Relaxed structures from a DFT study of Se on P's site at the P core of the 90° Shockley partial in InP (F-43m)

They can include metastable forms and reference structures, such as a clean host or a free molecule. Learned potentials proposed many of the starting structures, and made any amorphous part.

The defect in the dipole's cell (In288P287Se, charge -3), relaxed in r2SCAN:
576
Lattice="20.4103 -20.5032 0.021 22.9027 20.5032 -0.0398 0 0 16.707" pbc="T T T"
In 23.618 -16.664 0.017
P 23.51 -14.107 0.01
In 18.714 -13.228 0.013
P 11.416 -10.674 0.02
P 18.679 -10.667 0.01
In 21.092 -9.817 0.009
P 21.128 -7.259 0.009
P 28.245 -7.308 0.005
In 30.641 -6.484 0.019
In 8.943 -6.38 0.02
In 16.325 -6.392 0.003
In 23.54 -6.394 0.009
P 30.614 -3.963 0.016
P 37.659 -3.867 0.01
P 8.844 -3.823 0.022
P 16.471 -3.839 0
P 23.677 -3.84 0.004
In 3.963 -2.989 0.011
In 18.919 -2.98 0.009
In 26.096 -2.961 0.01
P 19.353 -0.447 0.005
In 1.131 0.424 0.008
In 8.188 0.402 0.042
In 21.77 0.437 0.007
P 22.079 2.989 0.002
P 15.002 3.113 -0.01
In 24.514 3.844 0.012
In 17.377 3.915 0.004
P 31.914 6.289 0.017
P 24.607 6.408 0.001
P 17.437 6.458 0.005
In 27.04 7.233 0.01
In 34.313 7.238 -0.008
In 19.83 7.296 -0.002
P 12.639 9.806 -0.009
P 19.833 9.847 -0.003
P 27.055 9.803 -0.004
In 15.033 10.65 0.013
In 22.233 10.697 -0.009
In 29.477 10.653 0.005
P 14.988 13.193 0.041
P 29.437 13.223 -0.013
P 22.175 13.254 -0.018
In 17.359 14.083 -0.005
In 24.582 14.099 -0.02
P 24.454 16.656 -0.034
In 19.615 17.522 -0.031
In 32.991 -3.156 0.11
P 3.553 -0.448 0.074
In 29.226 0.305 0.056
In 31.951 3.67 0.066
Se 32.734 -0.536 0.179
In 14.529 0.603 0.207
In 12.047 0.6 1.474
P 12.74 -3.724 1.935
In 12.66 -6.304 2.035
P 36.237 -0.435 2.043
In 25.44 0.408 2.048
In 40.887 0.456 2.042
P 11.424 3.043 2.024
In 6.761 3.898 2.04
In 9.072 7.294 2.037
P 17.634 -17.497 2.102
In 20.039 -16.649 2.106
P 19.921 -14.092 2.101
P 27.09 -14.059 2.073
In 15.074 -13.222 2.107
In 22.324 -13.242 2.1
P 15.053 -10.65 2.098
P 22.28 -10.688 2.097
P 29.45 -10.672 2.082
In 31.856 -9.854 2.096
In 10.21 -9.783 2.117
In 17.476 -9.802 2.102
In 24.679 -9.825 2.098
P 24.696 -7.28 2.097
P 31.827 -7.323 2.106
P 10.223 -7.19 2.105
P 17.515 -7.24 2.106
In 19.943 -6.392 2.101
In 27.096 -6.428 2.1
P 27.172 -3.895 2.101
P 5.22 -3.83 2.112
P 20.09 -3.835 2.107
In 22.525 -2.962 2.096
In 29.55 -2.989 2.135
In 36.48 -2.982 2.103
In 7.639 -2.923 2.148
In 15.265 -2.928 2.064
P 15.891 -0.441 2.119
P 22.956 -0.427 2.081
In 4.793 0.427 2.142
In 18.262 0.432 2.112
P 33.265 2.867 2.144
P 4.399 2.974 2.08
P 18.507 2.99 2.087
P 25.743 2.97 2.075
In 28.232 3.753 2.092
In 35.648 3.827 2.088
In 20.906 3.857 2.091
In 13.786 3.95 2.053
P 28.264 6.345 2.079
P 21.004 6.418 2.085
P 35.568 6.4 2.075
P 13.84 6.483 2.084
In 30.707 7.174 2.115
In 16.242 7.286 2.093
In 23.413 7.273 2.087
P 16.234 9.831 2.102
P 23.434 9.836 2.08
P 30.712 9.776 2.086
In 18.625 10.685 2.084
In 25.849 10.683 2.079
P 18.57 13.236 2.078
P 25.807 13.249 2.072
In 20.958 14.098 2.07
In 28.225 14.11 2.076
P 20.83 16.652 2.053
In 23.219 17.509 2.052
P 22.879 20.059 2.05
In 34.203 -6.45 2.15
P 34.143 -3.913 2.219
P 30.223 -0.582 2.172
P 7.245 -0.382 2.262
In 33.803 0.322 2.432
P 12.312 -0.424 3.86
In 11.632 -2.889 4.094
In 37.378 0.459 4.113
P 14.923 2.975 4.123
In 10.268 3.945 4.122
P 10.261 6.485 4.126
P 24.434 16.643 4.147
In 19.64 17.526 4.147
P 21.237 -17.518 4.195
In 23.635 -16.661 4.194
P 16.306 -14.077 4.193
P 23.517 -14.106 4.188
In 18.717 -13.232 4.192
In 25.91 -13.243 4.18
P 11.417 -10.69 4.198
P 18.683 -10.673 4.186
P 25.861 -10.694 4.182
In 13.825 -9.772 4.179
In 21.094 -9.821 4.186
In 28.258 -9.846 4.176
P 21.131 -7.266 4.185
P 28.251 -7.313 4.185
P 13.849 -7.185 4.157
In 30.648 -6.483 4.201
In 16.297 -6.364 4.19
In 23.539 -6.394 4.185
In 9.021 -6.252 4.196
P 30.639 -3.983 4.209
P 37.692 -3.872 4.171
P 16.411 -3.801 4.196
P 23.67 -3.846 4.187
P 9.057 -3.643 4.204
In 3.934 -2.999 4.19
In 18.88 -2.962 4.183
In 26.085 -2.971 4.197
P 3.552 -0.453 4.185
P 19.332 -0.43 4.238
P 26.502 -0.448 4.18
P 39.788 -0.421 4.152
In 29.018 0.277 4.213
In 1.148 0.432 4.168
In 14.707 0.402 4.197
In 21.766 0.435 4.174
P 29.412 2.876 4.188
P 22.093 2.987 4.168
P 36.915 2.998 4.175
P 7.879 3.103 4.15
In 31.931 3.591 4.241
In 17.313 3.84 4.166
In 24.531 3.836 4.157
In 39.32 3.866 4.162
P 31.913 6.241 4.196
P 17.407 6.4 4.175
P 24.622 6.408 4.162
In 27.054 7.248 4.155
In 34.303 7.216 4.168
In 12.656 7.306 4.17
In 19.804 7.26 4.172
P 12.64 9.841 4.171
P 19.82 9.817 4.167
P 27.081 9.828 4.158
In 15.036 10.673 4.188
In 22.219 10.678 4.167
In 29.507 10.698 4.162
P 14.997 13.213 4.206
P 22.165 13.237 4.158
P 29.505 13.289 4.156
In 17.374 14.086 4.167
In 24.569 14.087 4.157
In 32.949 -2.954 4.286
P 32.538 -0.476 4.443
In 8.365 0.586 4.391
In 10.848 0.589 5.661
P 36.272 -0.462 6.179
In 25.312 0.438 6.228
In 40.923 0.448 6.248
P 11.437 3.038 6.183
In 28.18 3.811 6.23
In 13.826 3.864 6.227
P 13.838 6.42 6.237
In 30.688 7.197 6.249
In 9.072 7.288 6.226
In 23.413 7.256 6.249
In 25.846 10.665 6.245
P 18.578 13.217 6.247
P 25.798 13.229 6.241
In 20.963 14.093 6.25
In 28.213 14.086 6.237
P 20.839 16.648 6.239
In 23.227 17.514 6.243
P 22.931 20.07 6.247
P 17.633 -17.506 6.296
In 20.039 -16.653 6.289
P 19.92 -14.095 6.283
P 27.089 -14.066 6.282
In 15.061 -13.232 6.275
In 22.324 -13.243 6.278
P 15.045 -10.661 6.263
P 22.282 -10.687 6.276
P 29.454 -10.674 6.264
In 10.207 -9.785 6.28
In 17.469 -9.817 6.271
In 24.682 -9.816 6.266
In 31.855 -9.847 6.283
P 17.511 -7.258 6.264
P 24.705 -7.269 6.274
P 31.841 -7.319 6.287
P 10.22 -7.192 6.281
In 19.935 -6.404 6.269
In 27.109 -6.412 6.272
In 34.214 -6.441 6.316
In 12.657 -6.307 6.269
P 5.199 -3.86 6.267
P 20.071 -3.851 6.264
P 27.204 -3.877 6.286
P 34.158 -3.908 6.338
P 12.726 -3.722 6.275
In 22.497 -2.978 6.264
In 36.502 -3.006 6.252
In 7.606 -2.932 6.269
In 15.23 -2.913 6.307
In 29.582 -2.937 6.276
P 30.175 -0.503 6.318
P 6.998 -0.441 6.321
P 22.893 -0.441 6.263
In 4.632 0.42 6.308
In 18.102 0.437 6.313
P 4.389 2.979 6.269
P 18.483 2.982 6.258
P 25.707 2.986 6.254
In 20.897 3.839 6.25
In 35.631 3.806 6.277
In 6.761 3.888 6.266
P 21 6.404 6.256
P 28.241 6.388 6.251
P 35.557 6.383 6.256
In 16.229 7.268 6.261
P 16.231 9.818 6.268
P 23.43 9.821 6.251
P 30.705 9.792 6.25
In 18.626 10.668 6.256
P 15.641 -0.376 6.422
P 33.235 2.863 6.378
In 33.815 0.306 6.481
P 10.575 -0.44 8.035
In 28.816 0.374 8.191
In 28.277 -9.81 8.349
P 13.876 -7.24 8.333
P 37.684 -3.917 8.335
In 26.046 -2.97 8.342
In 11.259 -2.91 8.266
P 39.774 -0.447 8.336
In 21.738 0.442 8.338
In 37.369 0.402 8.251
P 29.328 2.931 8.342
P 7.939 2.977 8.33
P 22.072 2.991 8.348
P 15.006 3.109 8.339
In 24.506 3.845 8.337
In 10.297 3.895 8.282
In 39.294 3.853 8.344
P 10.258 6.44 8.305
P 24.603 6.41 8.346
P 17.44 6.455 8.349
In 27.033 7.242 8.341
In 34.287 7.217 8.336
In 12.659 7.257 8.325
In 19.836 7.288 8.347
P 12.646 9.794 8.33
P 19.835 9.841 8.348
P 27.051 9.811 8.342
In 22.237 10.687 8.342
In 29.476 10.653 8.339
P 22.179 13.244 8.339
P 29.436 13.223 8.333
In 17.377 14.045 8.336
In 24.586 14.09 8.335
P 24.46 16.647 8.329
In 19.629 17.499 8.33
P 21.239 -17.523 8.379
In 23.629 -16.656 8.376
P 16.282 -14.089 8.369
P 23.521 -14.098 8.367
In 18.699 -13.239 8.369
In 25.902 -13.197 8.354
P 11.404 -10.69 8.374
P 18.668 -10.678 8.365
P 25.873 -10.652 8.356
In 13.825 -9.814 8.356
In 21.082 -9.825 8.362
P 21.114 -7.269 8.364
P 28.294 -7.267 8.357
In 8.941 -6.379 8.37
In 16.315 -6.401 8.357
In 23.525 -6.403 8.359
In 30.695 -6.42 8.367
P 23.638 -3.851 8.363
P 30.755 -3.881 8.354
P 8.843 -3.822 8.373
P 16.458 -3.847 8.353
In 3.968 -2.994 8.371
In 18.903 -2.986 8.359
P 3.575 -0.451 8.444
P 19.331 -0.452 8.352
P 26.373 -0.432 8.355
In 1.163 0.428 8.4
In 8.188 0.4 8.395
P 36.892 2.941 8.359
In 31.825 3.696 8.38
In 17.382 3.911 8.35
P 31.872 6.306 8.357
In 15.034 10.653 8.358
P 14.99 13.196 8.381
In 33.152 -3.069 8.525
In 14.537 0.599 8.555
P 33.903 -0.607 9.083
In 12.053 0.596 9.823
P 35.924 -0.62 10.109
P 12.737 -3.725 10.288
P 29.872 -0.481 10.327
P 27.088 -14.064 10.427
P 22.282 -10.685 10.448
P 29.445 -10.686 10.432
In 31.857 -9.902 10.436
In 24.682 -9.817 10.446
P 31.833 -7.376 10.435
P 24.706 -7.268 10.444
In 27.11 -6.413 10.437
In 12.658 -6.305 10.388
P 27.192 -3.864 10.426
In 36.484 -3.12 10.427
In 22.482 -2.972 10.449
In 29.595 -3.026 10.42
In 15.262 -2.929 10.42
In 40.877 0.444 10.431
In 25.251 0.456 10.434
P 4.405 2.97 10.437
P 11.428 3.039 10.374
P 18.508 2.989 10.441
P 25.683 2.995 10.442
In 35.512 3.692 10.413
In 28.154 3.816 10.432
In 6.764 3.894 10.393
In 13.79 3.944 10.404
In 20.909 3.855 10.447
P 35.496 6.302 10.418
P 21.006 6.416 10.442
P 28.232 6.39 10.441
P 13.843 6.476 10.434
In 30.674 7.211 10.446
In 9.07 7.281 10.387
In 16.246 7.276 10.439
In 23.416 7.268 10.44
P 16.237 9.82 10.445
P 23.435 9.832 10.436
P 30.701 9.801 10.434
In 18.629 10.674 10.44
In 25.851 10.677 10.435
P 18.573 13.224 10.438
P 25.809 13.243 10.429
In 20.961 14.085 10.429
In 28.228 14.103 10.43
P 20.834 16.64 10.419
In 23.222 17.502 10.414
P 22.871 20.052 10.425
P 17.642 -17.509 10.456
In 20.045 -16.648 10.462
P 19.918 -14.094 10.454
In 15.014 -13.281 10.455
In 22.322 -13.24 10.452
P 15.024 -10.696 10.451
In 10.206 -9.778 10.463
In 17.449 -9.832 10.454
P 17.496 -7.264 10.46
P 10.22 -7.187 10.457
In 34.212 -6.542 10.525
In 19.922 -6.408 10.453
P 5.225 -3.836 10.469
P 20.057 -3.849 10.463
In 7.643 -2.926 10.503
P 15.892 -0.443 10.476
P 22.83 -0.427 10.462
In 4.808 0.425 10.508
In 18.263 0.431 10.47
P 33.003 2.85 10.524
P 34.146 -4.017 10.644
P 7.256 -0.384 10.62
In 32.227 0.371 10.753
P 12.315 -0.423 12.213
In 11.634 -2.888 12.448
P 39.579 -0.435 12.433
In 28.801 0.39 12.433
In 37.086 0.413 12.357
P 21.243 -17.524 12.546
In 23.638 -16.663 12.547
P 16.275 -14.107 12.536
P 23.511 -14.11 12.539
In 18.694 -13.251 12.538
In 25.905 -13.252 12.532
P 11.412 -10.686 12.545
P 18.67 -10.689 12.536
P 25.848 -10.705 12.532
In 28.245 -9.873 12.525
In 13.822 -9.775 12.528
In 21.083 -9.831 12.535
P 21.123 -7.274 12.534
P 28.227 -7.34 12.528
P 13.846 -7.188 12.51
In 30.643 -6.603 12.526
In 16.294 -6.368 12.544
In 23.531 -6.401 12.529
P 30.595 -4.094 12.489
P 37.672 -3.881 12.543
P 23.655 -3.849 12.527
In 3.938 -3.004 12.546
In 18.871 -2.965 12.547
In 26.066 -2.984 12.515
P 3.552 -0.458 12.542
P 26.391 -0.438 12.52
In 1.148 0.427 12.53
P 29.342 2.928 12.537
P 14.925 2.976 12.48
P 22.081 2.992 12.54
P 36.854 2.965 12.479
P 7.881 3.098 12.504
In 17.315 3.838 12.521
In 39.288 3.832 12.485
In 10.271 3.936 12.474
In 24.512 3.854 12.541
P 17.407 6.398 12.529
P 24.616 6.42 12.532
P 10.26 6.475 12.477
In 34.299 7.224 12.507
In 12.657 7.288 12.523
In 19.805 7.259 12.529
In 27.047 7.259 12.537
P 12.639 9.821 12.523
P 19.819 9.818 12.53
P 27.079 9.834 12.525
In 15.045 10.623 12.546
In 22.22 10.675 12.525
In 29.505 10.702 12.524
P 22.166 13.233 12.519
P 29.507 13.291 12.514
In 17.373 14.068 12.529
In 24.571 14.082 12.515
P 24.437 16.638 12.506
In 19.617 17.525 12.491
In 9.022 -6.252 12.55
P 16.404 -3.804 12.554
P 9.06 -3.643 12.56
P 19.306 -0.43 12.615
In 14.71 0.402 12.554
In 21.729 0.444 12.582
In 31.834 3.753 12.603
P 31.873 6.34 12.56
P 15.012 13.156 12.577
In 32.892 -3.143 12.696
In 8.372 0.582 12.748
P 32.18 -0.666 13.188
In 10.852 0.588 14.019
P 30.206 -0.637 14.288
P 36.163 -0.47 14.54
In 40.813 0.434 14.534
P 11.438 3.037 14.54
P 17.617 -17.511 14.615
In 20.029 -16.662 14.626
P 19.909 -14.102 14.628
P 27.085 -14.073 14.634
In 15.074 -13.22 14.626
In 22.315 -13.25 14.627
P 15.05 -10.652 14.613
P 22.274 -10.692 14.626
P 29.444 -10.689 14.615
In 31.85 -9.877 14.636
In 10.21 -9.782 14.635
In 17.475 -9.812 14.624
In 24.673 -9.826 14.617
P 17.518 -7.253 14.616
P 24.692 -7.276 14.62
P 31.821 -7.348 14.644
P 10.222 -7.191 14.635
In 19.943 -6.401 14.623
In 27.097 -6.438 14.619
In 12.658 -6.305 14.622
P 5.202 -3.862 14.623
P 27.163 -3.891 14.611
P 20.085 -3.847 14.618
P 12.726 -3.72 14.631
In 29.572 -3.124 14.568
In 22.513 -2.975 14.625
In 36.466 -3.027 14.625
In 7.609 -2.933 14.625
P 22.928 -0.438 14.638
P 4.389 2.975 14.622
P 18.479 2.985 14.62
P 25.705 2.99 14.63
In 20.892 3.845 14.622
In 28.175 3.796 14.642
In 6.761 3.883 14.619
In 13.826 3.866 14.584
In 35.65 3.851 14.603
P 13.836 6.421 14.598
P 20.997 6.408 14.618
P 28.246 6.375 14.628
P 35.563 6.415 14.597
In 9.069 7.275 14.577
In 16.231 7.258 14.62
In 23.408 7.262 14.619
P 16.236 9.805 14.636
P 23.43 9.825 14.613
P 30.703 9.806 14.62
In 18.623 10.677 14.616
In 25.846 10.668 14.612
P 18.57 13.231 14.619
P 25.799 13.23 14.601
In 20.956 14.103 14.602
In 28.216 14.085 14.596
P 20.822 16.661 14.585
In 23.213 17.52 14.588
P 22.854 20.072 14.566
In 34.209 -6.516 14.671
P 34.145 -3.978 14.718
In 15.23 -2.911 14.666
P 7.001 -0.443 14.676
In 4.637 0.418 14.66
In 18.092 0.441 14.689
In 25.353 0.44 14.658
P 33.242 2.948 14.652
In 30.681 7.218 14.656
P 15.633 -0.373 14.785
In 33.806 0.445 14.762
P 10.575 -0.44 16.392
In 11.259 -2.911 16.622
P 26.649 -0.45 16.647
In 37.31 0.461 16.641
In 10.296 3.898 16.637
P 21.224 -17.525 16.72
P 16.3 -14.072 16.718
In 25.892 -13.213 16.706
P 25.853 -10.672 16.709
In 13.838 -9.8 16.709
In 28.256 -9.843 16.702
P 13.885 -7.228 16.686
P 39.725 -0.426 16.659
P 29.453 2.892 16.685
P 7.938 2.978 16.685
P 36.909 3.004 16.683
In 39.319 3.869 16.677
P 10.257 6.444 16.661
In 12.655 7.266 16.685
